Within r²SCAN+rVV10, the reaction O-H* + Hf(NMe2)4 → O-Hf(NMe2)3* + HNMe2 (Hf(NMe2)4 = tetrakis(dimethylamido)hafnium) at a full inhibitor layer of butyltrihydroxysilane (bound by Si(nBu)(OH)3 + H* → SiC4H11O2* + H2O; 2.8 per nm²) on amorphous SiO2 surface with an OH density of 4.1 nm⁻² (lateral cell area: 1.45 nm²) (remark: an unconfirmed saddle; one patch of a glass that a learned potential made; the slab has a lower form) is found to have a qB(reacting O, TS) from Bader charge analysis of -1.59 e, a qB(reacting H, TS) from Bader charge analysis of 0.50 e, a qB(reacting Hf, TS) from Bader charge analysis of 2.39 e and a qB(reacting N, TS) from Bader charge analysis of -1.22 e. The reaction O-[C4H12NSi]* + WCl5 → O-WCl4* + [C4H12NSi]Cl at a full inhibitor layer of bis(dimethylamino)dimethylsilane (bound by SiMe2(NMe2)2 + H* → SiC4H12N* + C2H7N; 1.8 per nm²), less one molecule per cell, on amorphous Al2O3 with 7.2 OH per nm² (1.11 nm² cell) was studied in r²SCAN+rVV10 (remark: an unconfirmed saddle; one patch of a glass that a learned potential made; other bonds change too; the slab has a lower form), where its qB(reacting O, TS) from Bader charge analysis equals -1.15 e, its qB(reacting Si, TS) from Bader charge analysis equals 3.00 e, its qB(reacting W, TS) from Bader charge analysis equals 2.40 e and its qB(reacting Cl, TS) from Bader charge analysis equals -0.70 e. Within r²SCAN+rVV10, the reaction HfCl4 → HfCl3* + Cl* at a full inhibitor layer of butanethiol (bound by BuSH + OH* → C4H9S* + H2O; 3.3 per nm²), less one molecule per cell, on amorphous HfO2 surface with an OH density of 6.7 nm⁻² (lateral cell area: 1.19 nm²) (remark: one patch of a glass that a learned potential made) is found to have a qB(reacting O, TS) from Bader charge analysis of -1.32 e and a qB(reacting Cl, TS) from Bader charge analysis of -0.74 e. The reaction [C2H3O2]* + Mo(CO)6 → [C2H3O2]Mo(CO)5* + CO at a full inhibitor layer of acetic acid (bound by AcOH + NH2* → C2H3O2* + NH3; 4.3 per nm²), less one molecule per cell, on amorphous Si3N4 film surface with NH2 and NH site densities of 4.3 and 4.3 nm⁻², respectively (lateral cell area: 1.16 nm²) was studied in r²SCAN+rVV10 (remark: one patch of a glass that a learned potential made; the slab has a lower form), where its qB(reacting O, TS) from Bader charge analysis equals -1.25 e, its qB(reacting Mo, TS) from Bader charge analysis equals 1.48 e and its qB(reacting C, TS) from Bader charge analysis equals 1.14 e. The reaction C6H9* + H2O → hexyne + OH* at a full inhibitor layer of 3-hexyne (bound by hexyne → C6H9* + ½ H2; 3.2 per nm²) on clean Ru(0001) (lateral cell area: 1.57 nm²) was studied in r²SCAN+rVV10, where its qB(reacting O, TS) from Bader charge analysis equals -1.17 e and its qB(reacting H, TS) from Bader charge analysis equals 0.48 e. The reaction [C2H3O2]* + Mo(MeCp)(CO)2(NO) → [C2H3O2]Mo(MeCp)(CO)(NO)* + CO (Mo(MeCp)(CO)2(NO) = dicarbonyl(methylcyclopentadienyl)(nitrosyl)molybdenum) at a full inhibitor layer of acetic acid (bound by AcOH → C2H3O2* + ½ H2; 7.4 per nm²) on clean W(110) (lateral cell area: 1.48 nm²) was studied in r²SCAN+rVV10 (remark: an unconfirmed saddle), where its qB(reacting O, TS) from Bader charge analysis equals -1.25 e, its qB(reacting Mo, TS) from Bader charge analysis equals 1.63 e and its qB(reacting C, TS) from Bader charge analysis equals 0.99 e. Within r²SCAN+rVV10, the reaction O-H* + Ru(EtCp)2 → O-Ru(EtCp)* + EtCpH (Ru(EtCp)2 = bis(ethylcyclopentadienyl)ruthenium) at a full inhibitor layer of trimethoxy(propyl)silane (bound by Si(nPr)(OMe)3 + H* → SiC5H13O2* + CH4O; 2.0 per nm²), less one molecule per cell, on amorphous TiO2 surface with an OH density of 4.1 nm⁻² (lateral cell area: 1.46 nm²) (remark: one patch of a glass that a learned potential made) is found to have a qB(reacting O, TS) from Bader charge analysis of -1.12 e, a qB(reacting H, TS) from Bader charge analysis of 0.44 e, a qB(reacting Ru, TS) from Bader charge analysis of 0.80 e and a qB(reacting C, TS) from Bader charge analysis of -0.18 e. Within r²SCAN+rVV10, the reaction Ru(tmm)(CO)3 → Ru(tmm)(CO)2* + CO (Ru(tmm)(CO)3 = tricarbonyl(trimethylenemethane)ruthenium) at a full inhibitor layer of butanethiol (bound by BuSH + OH* → C4H9S* + H2O; 3.1 per nm²), less one molecule per cell, on amorphous Ta2O5 with 4.7 OH per nm² (1.27 nm² cell) (remark: an unconfirmed saddle; one patch of a glass that a learned potential made; the slab has a lower form) is found to have a qB(reacting O, TS) from Bader charge analysis of -1.22 e, a qB(reacting Ru, TS) from Bader charge analysis of 0.87 e and a qB(reacting C, TS) from Bader charge analysis of 1.07 e.